DFT results

O₇Pr₃Sb(0 0 1) surface [#63], Pr₂O₃ termination above 2 O, from the bulk band edges by HSE (remark: 4f levels left out) → ionization potential 5.10 eV
ordered Sn₀.₂₅Ge₀.₇₅ [#115], (Ge_Sn + Sn_Ge) defect complex, charge: 0 by r²SCAN → energy cost of swapping two nearby atoms -0.18 eV